First-principles data

monoclinic ZrO$_2$, space group P21/c, with La on 9.38% and V on 9.38% of cation sites, fully relaxed, single Zr$_{26}$La$_3$V$_3$O$_{64}$ SQS | GGA-PBEsol (remark: not checked against measurements) | min(a$_{pc}$, b$_{pc}$, c$_{pc}$): 5.150 angstrom | median of the three pseudocubic lattice parameters: 5.207 angstrom | largest pseudocubic lattice parameter: 5.379 angstrom
clean Ir(111), C atom (bonded to H, 2 C and Hf) of intact adsorbed HfCp(NMe2)3, adsorbed at a surface density of 0.98 × 10¹⁴ per cm² | RPBE ΔSCF on r2SCAN+rVV10 geometries (remark: its lab check passed, but had no case like this; partly dissociated, with a bond stretched by over 18%) | E$_B$(C 1s) (E$_F$ = 0, calibrated to one experimental line): 283.67 eV
gaseous AlMe2(NC4H8), name: dimethyl(pyrrolidino)aluminium | ωB97X-D3(BJ) | Hirshfeld charge of the aluminum atom: 0.57 e | Hirshfeld partial charge on each Me ligand: -0.19 e | Hirshfeld charge on the pyrrolidino ligand: -0.19 e
interface model of orthorhombic Hf$_{0.5}$Zr$_{0.5}$O$_2$(100) on a-SiO$_2$, O atom (bonded to 2 Hf at 2.14 to 2.30 Å and 2 Zr at 2.21 to 2.33 Å; 4.6 Å from the defect's centre; 2.3 Å into the orthorhombic Hf0.5Zr0.5O2 from the interface) at an O vacancy (charge 0; 1.9 Å into the amorphous SiO2 from the interface) in a stack | HSE06 (remark: one small model of the interface; the alloy is an ordered stand-in) | IAO partial charge on O in the ground state: -0.84 e